Computed values

compound & symmetry & case & theory & result \\
\hline
tetragonal CuAl$_2$ & #140 & Mo_Al-O_i pair, θ phase structure, 96-site supercell, 3.88 Å apart, sharing no host neighbours, O beside 4 Al & r2SCAN meta-GGA & shortest O-Al interatomic distance 1.87 angstrom \\
interstitial O at the asymmetric 52.2° grain boundary (3 -4 0)/(2 -11 10) (Σ75) in CsCl-type RuAl & - & site ranked 115 of 127 from the most stable by a learned potential, 0.75 solute atoms per nm² & r2SCAN meta-GGA & nearest-neighbor O-Al distance (shortest) 1.81 angstrom; Voronoi atomic volume at the oxygen solute 8.6 Å3 \\